Simulation summary

- clean RuAl(110) surface, surface Ru atom (bonded to 6 Al and 4 Ru, and to Cl of the adsorbate; 0.1 Å above the adsorbate-free surface's top heavy atom; one of 2 alike) beside reacted SiH3Cl (split into SiH (on Ru), 2 × H (on Ru) and Cl (on Al and Ru)), surface coverage 1.00 nm⁻²: r2SCAN ΔSCF on r2SCAN+rVV10 geometries (remark: its lab check passed, but had no case like this; its calibration, in a metal, may not carry over; other products may be lower) Ru 3d5/2 core-level binding energy relative to EF (calibrated against one experimental peak) 278.66 eV